Q: What does AM05 give for Pd3Cd3Bi2 [#6]?
A: The density of states at the Fermi level is 0.442 states/eV per atom.

Q: What does PBEsol give for Rb2PtC2 [P-3m1] (on the lattice of K2PtC2)?
A: The calculated smallest direct gap is 1.175 eV.